Simulation summary

DFT-HSE06 gives a sheet of ordered AlSe0.5S0.5 (same cell size and shape as Ga2SeS) a theoretical bandgap of 2.75 eV. mBJ gives ordered Ge0.5Si0.5O2 (No. 3) (ε_[001] = -1%, uniaxial) an electron band mass of 0.63 m_0. DFT-PBEsol predicts that ordered Cd0.2Hg0.8S (No. 160) has an average volume per atom of 25.3 A^3/atom. DFT (LDA) gives Y2Se3 (R-3m) (on the lattice of Bi2Se3) a lowest zone-centre optic mode frequency (negative when imaginary) of 56.50 cm^-1. DFT-PBEsol gives KLaZr2Se6 (No. 123) an average volume per atom of 27.6 A^3/atom. DFT-PBEsol predicts that Fe4Co2PtNi (No. 38) has an average volume per atom of 11.6 A^3/atom. DFT-r2SCAN gives LaPdSn (No. 216) a lowest zone-centre optic mode frequency (negative when imaginary) of 86.50 cm^-1. DFT (LDA) gives Sn4S5Se3 (Cm) (Cm order with 54% unlike pairs) (remark: doubtful: it includes the strain energy of another functional's geometry) an energy measured from that of the Cm ordering with an unlike-pair fraction of 33% of -3.706 meV/atom. DFT-PBE predicts that C3Si5 (R3m) has a mass density of 2.965 g/cm^3, an average distance from each atom to its closest neighbor of 1.939 Å, a lattice parameter a of 3.133 Å, a lattice parameter c of 34.88 Å and an average nearest-neighbor distance at the 4-coordinate C site of 1.868 Å. DFT-r2SCAN predicts that Au2AgSn (No. 187) (+1.6% (0001) biaxial strain) has an average DOS within approximately ±0.2 eV of the Fermi level of 0.489 states/eV per atom, a mean Fermi velocity ⟨vF⟩ of 7.846 10⁵ m/s, an E(ε) − E(0) of 2.964 meV/atom and an average in-plane stress (σxx + σyy)/2 (tensile > 0) of 1.122 GPa. LDA+SOC gives ordered W0.5Mo0.5Te2 (No. 11) (+1.6% (001) biaxial strain) an average DOS within approximately ±0.4 eV of the Fermi level of 0.357 states/eV per atom. DFT-PBEsol predicts that Co2InSn (No. 99) (at 4 GPa) has a magnetic moment of 0.51 μB/atom.